According to r2SCAN+rVV10, MoOCl4 on TiN(111) covered by a full layer of O at the positions the next N atoms would take (1.08 intact molecules per nm²) (remark: an idealized termination; a bond of the surface opens) has a min. d(Cl–Ti), adsorbate Cl to surface Ti of 2.46 Å, a largest Mo-Cl bond length change, adsorbed minus free molecule of 0.164 Å and a largest Mo-O bond length change, adsorbed minus free molecule of -0.006 Å.

At the r2SCAN+rVV10 level, SiCl2 on clean anatase TiO2(101) (0.86 intact molecules per nm²) (remark: the gap nearly closes, so it's sensitive to the cell and method) shows a min. d(Cl–Ti), adsorbate Cl to surface Ti of 2.90 Å, a min. d(Si–O), adsorbate Si to surface O of 1.64 Å and a largest Si-Cl bond length change, adsorbed minus free molecule of -0.044 Å.

According to rev-vdW-DF2, NbCl5 on the bare (001) surface of TiSi2 in the C54 structure (0.64 intact molecules per nm²) (remark: the thin slab distorts; the surface is metastable, as it has a lower form) has a min. d(Cl–Ti), adsorbate Cl to surface Ti of 2.37 Å.